DFT results

Within PET-MAD-S 1.6 (machine-learned potential), HfRu₂As₂ (space group I4/mmm) is found to have a formation enthalpy of -0.41 eV per atom.
Within DFT (PBEsol), Mg₃Hf₂Ru (space group P4/mmm) is found to have a formation enthalpy of -0.14 eV per atom.
NaO2Cl (space group C2/c) was studied in RPA@r2SCAN (remark: doubtful: it includes the strain energy of another functional's geometry), where its formation enthalpy equals -0.73 eV per atom. In experiments on it, the formation enthalpy is -72.65 kcal/mol (298 K).
Within hybrid DFT (HSE06), Ca₄Zn₃HgAs₄ (space group P1) is found to have a formation enthalpy of -0.83 eV per atom.
WTi₂Pt (space group P4/mmm) was studied in PET-OMAD-S (machine-learned potential), where its formation enthalpy equals -0.51 eV per atom.
Within DFT (r2SCAN), Li4SSe (space group P4/mmm) is found to have a formation enthalpy of -1.49 eV per atom.
TiHfMoC3 (space group Imm2) was studied in hybrid DFT (HSE06), where its formation enthalpy equals -0.66 eV per atom.
Within DFT (r2SCAN), Sb4Al4P3As5 (space group Cm) is found to have a formation enthalpy of -0.17 eV per atom.
Within optPBE-vdW, LaPtBN (space group P4/nmm) is found to have a formation enthalpy of -1.19 eV per atom.
Tl2SnMg2Te4 (space group C2/m) was studied in MS1, where its formation enthalpy equals -0.51 eV per atom.
Within DFT (PBEsol), CuAu₃I₄ (space group P4̄3m) is found to have a formation enthalpy of -0.09 eV per atom.
Ag₂GaBS₄ (space group I4̄) was studied in DFT-LDA, where its formation enthalpy equals -0.47 eV per atom.